Q: What does RPBE give for a single Ir adatom on two layers of pseudomorphic Ir on Ru(0001) (remark: not checked against measurements; the added element's arrangement is assumed)?
A: The minimum activation energy for surface diffusion by hopping is 0.439 eV.

Q: What does GGA-PBEsol give for a Cu self-adatom on Cu(100) with 25 at.% Ga in the outermost layer (remark: not checked against measurements; the added element's arrangement is assumed)?
A: The minimum activation energy for surface diffusion by hopping is 0.595 eV and the adatom–surface atom exchange barrier, Eex is 0.560 eV.

Q: What does GGA-PBEsol give for a single W adatom on the Ta(110) surface alloy with 25 at.% In in the outermost layer (remark: not checked against measurements; probably depends on the cell's size; the added element's arrangement is assumed)?
A: The minimum activation energy for surface diffusion by hopping is 1.738 eV.

Q: What does r²SCAN+rVV10 give for a single Cu adatom on a coherently strained Ag bilayer on a substrate of Mo(110) (remark: not checked against measurements; probably depends on the cell's size; the added element's arrangement is assumed)?
A: The minimum activation energy for surface diffusion by hopping is 0.310 eV.

Task: estimate the GGA-PBEsol result for a single Cu adatom on a coherently strained Ag bilayer on a substrate of W(110) (remark: not checked against measurements; the added element's arrangement is assumed).
Answer: minimum activation energy for surface diffusion by hopping 0.351 eV and adatom–surface atom exchange barrier, Eex 0.854 eV